1. Pd3Si in Pm-3m, no. 221: HSE06 bulk modulus B 194 GPa
2. MgAu2Al in P63/mmc: PET-OMat-S (machine-learned potential) bulk modulus B 94 GPa
3. PbSn7Rh4 in P-43m, no. 215: HSE06 bulk modulus B 114 GPa
4. CsMg4As3 in P4/mmm: MACE-MPA-0 (machine-learned potential) bulk modulus B 23 GPa
5. Ba3CaFe2O9 in P-3m1: MACE-MPA-0 (machine-learned potential) (remark: not the ground state) bulk modulus B 89 GPa
6. VTiCN in P4mm, no. 99: PBEsol bulk modulus B 303 GPa
7. CaBa2Si6 in R-3, no. 148: PET-OMAD-S (machine-learned potential) bulk modulus B 55 GPa
8. LaIn2BiTe4 in P2/m: PBEsol bulk modulus B 32 GPa
9. CaGeTe2 in R-3m, no. 166: PET-OMat-S (machine-learned potential) bulk modulus B 42 GPa
10. InAgPtSc in F-43m, no. 216: MACE-MPA-0 (machine-learned potential) bulk modulus B 104 GPa
11. Mg3BN3 in P4/mmm: PBEsol bulk modulus B 119 GPa
12. CuRh2Ge in Fm-3m, no. 225: PET-OMAD-S (machine-learned potential) bulk modulus B 208 GPa
13. scandium monosilicate in Cmc2_1, no. 36: MACE-MPA-0 (machine-learned potential) bulk modulus B 118 GPa
14. Cd3AlGa2Sb3Te3 in Cm: PET-MAD-S 1.6 (machine-learned potential) bulk modulus B 42 GPa
15. Ba2PtSe in P4/mmm: PET-MAD-S 1.6+D3(BJ) (machine-learned potential) bulk modulus B 42 GPa
16. CdCu2Cl4 in P-42m, no. 111: PBEsol bulk modulus B 24 GPa
17. ZnGaAg2Sr in Imm2, no. 44: PBEsol bulk modulus B 62 GPa
18. GaZn2Sc3 in P4/mmm, no. 123: SevenNet-0 (machine-learned potential) bulk modulus B 74 GPa
19. NaAgSe in Cmme: PET-MAD-S 1.6+D3(BJ) (machine-learned potential) (remark: doubtful: it relaxed to a cell whose proportions differ from the given one's by over 8%) bulk modulus B 26 GPa
20. Sc2AgLiS4 in I-4, no. 82: PET-MAD-S 1.6 (machine-learned potential) bulk modulus B 45 GPa
21. Co3ZnY2 in R-3m, no. 166: PET-OMat-S (machine-learned potential) bulk modulus B 93 GPa
22. MoTi2In in P4/mmm, no. 123: PBEsol bulk modulus B 140 GPa
23. Al7Zr in Fm-3m, no. 225: HSE06 bulk modulus B 93 GPa
24. ordered Ba2Si0.5Ge0.5 in R-3m, no. 166: PBEsol bulk modulus B 23 GPa
25. ZnNiCoSc3 in I4/mmm, no. 139: PET-OMat-S (machine-learned potential) bulk modulus B 93 GPa
26. AlAuTa2 in Cmm2, no. 35: PBEsol bulk modulus B 182 GPa
27. AlSiTe in R-3m, no. 166: rev-vdW-DF2 bulk modulus B 33 GPa
28. ZnHg2PbS4 in Pmm2, no. 25: PET-MAD-S 1.6+D3(BJ) (machine-learned potential) (remark: doubtful: it relaxed to a cell whose proportions differ from the given one's by over 8%) bulk modulus B 39 GPa
29. In2Ti6CN in Fm-3m, no. 225: r²SCAN bulk modulus B 160 GPa
30. Pt3CaP in I4mm, no. 107: MACE-MPA-0 (machine-learned potential) bulk modulus B 133 GPa
31. scandium orthotantalate in Cmmm, no. 65: SG4 bulk modulus B 201 GPa
32. Ga2AgLiTe4 in I-4, no. 82: MACE-MPA-0 (machine-learned potential) bulk modulus B 30 GPa